First-principles data

According to PET-OMat-S (machine-learned potential), a (100)-oriented surface of silver monochloride (P4<sub>2</sub>/mnm, tetragonal) (14.1 Å thin film) has a surface energy of 0.06 J m⁻². According to r2SCAN, a 2D sheet of MgV<sub>2</sub>Cl<sub>6</sub> (C2/m, monoclinic) (1-layer) (remark: not the ground state; doubtful) has an electron effective mass of 1.35 m0. At the HSE06 level, a Bi substitutional on Si (BiSi) in Sc<sub>6</sub>PdSi<sub>2</sub> (P31m, trigonal) (1-in-6 replacement) (remark: doubtful: the cells may differ in a second way, such as a distortion that only some of them made, so their differences needn't come from the stated change) shows a DOS near E<sub>F</sub> (about ±0.4 eV) of 0.753 states/eV per atom. According to PBEsol, a (110) thin film of Ta<sub>3</sub>In (thickness of about 7 Å, with substitution of the outermost In by Pb) has an electron work function of 4.56 eV. At the WC level, an Ir substitutional on Rh (IrRh) in EuRhAl<sub>4</sub>Si<sub>2</sub> (P4/mmm, tetragonal) (1-in-4 replacement) shows a DOS near E<sub>F</sub> (about ±0.4 eV) of 0.514 states/eV per atom, a spin polarization around the Fermi energy of 50.71 %, a net spin magnetization integrated over the cell of 27.32 Bohr magnetons and a maximum atom-resolved spin moment of 6.661 Bohr magnetons. At the vdW-DF3-opt2 level, a (10-10)-oriented surface of Y<sub>3</sub>Ni<sub>2</sub>CuAl<sub>3</sub> (P-62m, hexagonal) (6.0 Å thin film) shows a DOS near E<sub>F</sub> (about ±0.2 eV) of 0.728 states/eV per atom. At the HSE03 level, La<sub>3</sub>InGa (Fmmm, orthorhombic) shows a calculated band gap of 0.00 eV. According to r2SCAN, a B substitutional on In (BIn) in zinc-blende indium monophosphide (1-in-16 replacement) has a lattice constant a of 5.817 Å, a ⟨d⟩ from the doped site to its 4 NNs of 2.072 Å and a relative variation of the volume per atom of -4.499 %.